DFT results

Within rigid-ion Morse (force field), Sr2Sc2O5 (P4/mmm) (-3% uniaxial strain along [100]) is found to have a volume of 14.8 Å³/atom.

Within WC, KInF3 (R3) is found to have a volume of 19.0 Å³/atom.

Within r²SCAN, ScTiTaO6 (P-31c) is found to have a volume of 11.4 Å³/atom.

Mo2Co3Al (Cmmm) (under an applied pressure of 6 GPa) was studied in SevenNet-l3i5 (machine-learned potential), where its volume equals 12.4 Å³/atom.